Simulation summary

K<sub>2</sub>S<sub>4</sub>Se [P2<sub>1</sub>2<sub>1</sub>2]
functional: rev-vdW-DF2
crystallographic density D<sub>x</sub>: 2.13 g cm⁻³
ΔE vs. competing phases: 86 meV atom⁻¹

Ba2NiPtO6 [P21/m]
functional: r²SCAN+U
crystallographic density D<sub>x</sub>: 7.19 g cm⁻³
ΔE vs. competing phases: 6 meV atom⁻¹

KBi2 [Cmcm]
functional: r²SCAN+rVV10
crystallographic density D<sub>x</sub>: 6.73 g cm⁻³
ΔE vs. competing phases: 131 meV atom⁻¹
cohesive energy per atom: 2.23 eV per atom
density of states at the Fermi level: 0.44 per eV per atom

B<sub>4</sub>O<sub>12</sub>Ti<sub>3</sub> [R-3]
functional: r²SCAN+rVV10
crystallographic density D<sub>x</sub>: 3.34 g cm⁻³
ΔE vs. competing phases: 111 meV atom⁻¹
cohesive energy per atom: 6.75 eV per atom

B<sub>8</sub>PtTi<sub>5</sub> [P-6m2]
functional: r2SCAN
crystallographic density D<sub>x</sub>: 6.43 g cm⁻³
ΔE vs. competing phases: 58 meV atom⁻¹
cohesive energy per atom: 6.66 eV per atom
density of states at the Fermi level: 0.39 per eV per atom

NbAl12 [R-3]
functional: r2SCAN
crystallographic density D<sub>x</sub>: 3.31 g cm⁻³
ΔE vs. competing phases: 74 meV atom⁻¹
cohesive energy per atom: 3.88 eV per atom
density of states at the Fermi level: 0.41 per eV per atom

BaH<sub>6</sub>IrLaTe [P2/m]
functional: r2SCAN
crystallographic density D<sub>x</sub>: 6.31 g cm⁻³
cohesive energy per atom: 3.84 eV per atom

CoNiSi<sub>2</sub> [P2<sub>1</sub>]
functional: PBEsol
crystallographic density D<sub>x</sub>: 6.69 g cm⁻³
ΔE vs. competing phases: 28 meV atom⁻¹
density of states at the Fermi level: 0.43 per eV per atom

I<sub>6</sub>SbY [R3]
functional: r²SCAN+rVV10
crystallographic density D<sub>x</sub>: 4.82 g cm⁻³
ΔE vs. competing phases: 1 meV atom⁻¹
cohesive energy per atom: 2.98 eV per atom

Mo<sub>12</sub>NbO<sub>48</sub>SbZr<sub>4</sub> [P31m]
functional: r²SCAN+rVV10
crystallographic density D<sub>x</sub>: 4.17 g cm⁻³
ΔE vs. competing phases: 46 meV atom⁻¹
cohesive energy per atom: 6.06 eV per atom

ScGaO3 [P63cm]
functional: r2SCAN
crystallographic density D<sub>x</sub>: 4.97 g cm⁻³
ΔE vs. competing phases: -1 meV atom⁻¹
cohesive energy per atom: 6.05 eV per atom

S<sub>2</sub>SeY<sub>2</sub> [C2/c]
functional: r²SCAN+rVV10
crystallographic density D<sub>x</sub>: 4.06 g cm⁻³
ΔE vs. competing phases: 35 meV atom⁻¹
cohesive energy per atom: 5.82 eV per atom

AlV2O5 [Cmcm]
functional: r²SCAN+rVV10
crystallographic density D<sub>x</sub>: 4.14 g cm⁻³
cohesive energy per atom: 6.34 eV per atom

Al<sub>2</sub>IrLi [Fm-3m]
functional: r2SCAN
crystallographic density D<sub>x</sub>: 7.78 g cm⁻³
ΔE vs. competing phases: -30 meV atom⁻¹
cohesive energy per atom: 4.75 eV per atom
density of states at the Fermi level: 0.37 per eV per atom

PdRuV [P4/nmm]
functional: r2SCAN
crystallographic density D<sub>x</sub>: 10.23 g cm⁻³
ΔE vs. competing phases: 135 meV atom⁻¹
cohesive energy per atom: 5.18 eV per atom
density of states at the Fermi level: 1.01 per eV per atom

AcAs [P63/mmc]
functional: r2SCAN
crystallographic density D<sub>x</sub>: 7.35 g cm⁻³
cohesive energy per atom: 4.78 eV per atom